Calculated properties

tetragonal Cs₂InH₅ (P4/mmm) by r2SCAN meta-GGA (remark: without LO-TO splitting) -> highest phonon wavenumber at q = 0 (without LO–TO splitting) 1363 1/cm
LaPb2BiO6 (R-3) by PET-OMat-S (machine-learned potential) (remark: without LO-TO splitting) -> highest phonon wavenumber at q = 0 (without LO–TO splitting) 587 1/cm
Nb8Ni3Pd (C2/m) by DFT (PBEsol) (remark: without LO-TO splitting) -> highest phonon wavenumber at q = 0 (without LO–TO splitting) 259 1/cm
tetragonal Au₂AsPSe₈ (P-4) by MACE-MPA-0 (machine-learned potential) (remark: doubtful: it relaxed to a cell whose proportions differ from the given one's by over 8%; without LO-TO splitting) -> highest phonon wavenumber at q = 0 (without LO–TO splitting) 298 1/cm
rhombohedral K₂InBiBr₆ (R3) by DFT (PBEsol) (remark: without LO-TO splitting) -> highest phonon wavenumber at q = 0 (without LO–TO splitting) 146 1/cm
orthorhombic Ru₂Rh₃Ag₃ (Pmm2) by SevenNet-l3i5 (machine-learned potential) (remark: without LO-TO splitting) -> highest phonon wavenumber at q = 0 (without LO–TO splitting) 213 1/cm
C4F12O5Sb2 (C2/c), at 4 GPa by HSE06+D3(BJ) (remark: without LO-TO splitting) -> highest phonon wavenumber at q = 0 (without LO–TO splitting) 1716 1/cm
rhombohedral HgZnSeTe (R3m) by DFT-LDA (remark: without LO-TO splitting) -> highest phonon wavenumber at q = 0 (without LO–TO splitting) 218 1/cm